{"compound": "SiGe (F-43m) with Tl on 6.25% of the Ge sites (1.5×10²¹ cm⁻³)", "system": "ordered alloy, periodic array of neutral dopants, at the undoped r2SCAN lattice, no spin-orbit coupling", "method": "LAK on r²SCAN geometries", "remark": "not checked against measurements; the mass is rough, as the band is strongly mixed", "band velocity relative to the undoped band's (corrected for the array's band folding, at the Fermi surface)": 0.99}
{"compound": "crystalline InGaZnO4 (R3m) at a substitutional Ta doping level of 3.1×10²¹/cm³ (Ga-site fraction 25%)", "system": "crystal with Ga and Zn in separate layers, periodic array of neutral dopants, at the undoped r2SCAN lattice, no spin-orbit coupling", "method": "HSE06 on r²SCAN geometries", "remark": "not checked against measurements; the mass is rough, as the band is strongly mixed; dopant states pin the Fermi level, so the carrier count is an estimate", "band velocity relative to the undoped band's (corrected for the array's band folding, conduction band, at the level that 2 electrons per dopant would reach)": 0.84}
{"compound": "bulk Si (Fd-3m) containing Sn_Si defects at a site fraction of 0.781% (3.9×10²⁰ cm⁻³)", "system": "periodic array of neutral dopants, at the undoped r2SCAN lattice, no spin-orbit coupling", "method": "LAK on r²SCAN geometries", "remark": "not checked against measurements", "band velocity relative to the undoped band's (corrected for the array's band folding, conduction band, at the level that one electron per dopant would reach)": 1, "spectral weight kept by the unfolded band (conduction band, at the level that one electron per dopant would reach) [%]": 99, "share of the band on Sn (conduction band, at the level that one electron per dopant would reach) [%]": 1.0, "share of the band on the replaced atom before doping (conduction band, at the level that one electron per dopant would reach) [%]": 0.8}
{"compound": "monoclinic Ga2O3 (β phase, C2/m) with a substitutional W density of 9.5×10²⁰/cm³ (2.5% of the Ga lattice sites)", "system": "periodic array of neutral dopants, site beside 6 O, at the undoped r2SCAN lattice, no spin-orbit coupling", "method": "DFT-r2SCAN", "remark": "not checked against measurements; dopant states pin the Fermi level, so the carrier count is an estimate", "band velocity relative to the undoped band's (corrected for the array's band folding, conduction band, at the level that one electron per dopant would reach)": 0.99, "spectral weight kept by the unfolded band (conduction band, at the level that one electron per dopant would reach) [%]": 98, "share of the band on W (conduction band, at the level that one electron per dopant would reach) [%]": 1.0, "share of the band on the replaced atom before doping (conduction band, at the level that one electron per dopant would reach) [%]": 1.3}
{"compound": "β-Ga2O3 (C2/m) with Ti on 4.17% of the Ga sites (1.6×10²¹ cm⁻³)", "system": "periodic array of neutral dopants, site beside 6 O, at the undoped r2SCAN lattice, site symmetry m, no spin-orbit coupling", "method": "HSE06 on r²SCAN geometries", "remark": "not checked against measurements", "band velocity relative to the undoped band's (corrected for the array's band folding, conduction band, at the level that one electron per dopant would reach)": 0.98, "spectral weight kept by the unfolded band (conduction band, at the level that one electron per dopant would reach) [%]": 97, "share of the band on Ti (conduction band, at the level that one electron per dopant would reach) [%]": 0.8, "share of the band on the replaced atom before doping (conduction band, at the level that one electron per dopant would reach) [%]": 2.1}
{"compound": "bulk Ge (Fd-3m) containing Ga_Ge defects at a site fraction of 0.781% (3.4×10²⁰ cm⁻³)", "system": "periodic array of neutral dopants, at the undoped r2SCAN lattice, no spin-orbit coupling, conduction band edge taken at L", "method": "TASK on r²SCAN geometries", "remark": "not checked against measurements", "band velocity relative to the undoped band's (corrected for the array's band folding, at the Fermi surface)": 0.99, "spectral weight kept by the unfolded band (at the Fermi surface) [%]": 97, "share of the band on Ga (at the Fermi surface) [%]": 1.6, "share of the band on the replaced atom before doping (at the Fermi surface) [%]": 0.8}
{"compound": "Fd-3m Ge with [Ga_Ge] = 1.4×10²¹ cm⁻³ (3.12% of lattice sites)", "system": "periodic array of neutral dopants, at the undoped r2SCAN lattice, no spin-orbit coupling, conduction band edge taken at L", "method": "LAK on r²SCAN geometries", "remark": "not checked against measurements", "band velocity relative to the undoped band's (corrected for the array's band folding, at the Fermi surface)": 1.01, "spectral weight kept by the unfolded band (at the Fermi surface) [%]": 91, "share of the band on Ga (at the Fermi surface) [%]": 5.5, "share of the band on the replaced atom before doping (at the Fermi surface) [%]": 3.1}
{"compound": "Ga-site-doped GaAs (F-43m) with 8.1×10²⁰ Be atoms per cm³ (3.7% of that sublattice)", "system": "periodic array of neutral dopants, at the undoped r2SCAN lattice, no spin-orbit coupling", "method": "TASK on r²SCAN geometries", "remark": "not checked against measurements", "band velocity relative to the undoped band's (corrected for the array's band folding, at the Fermi surface)": 0.98, "spectral weight kept by the unfolded band (at the Fermi surface) [%]": 99, "share of the band on Be (at the Fermi surface) [%]": 0.7, "share of the band on the replaced atom before doping (at the Fermi surface) [%]": 1.0}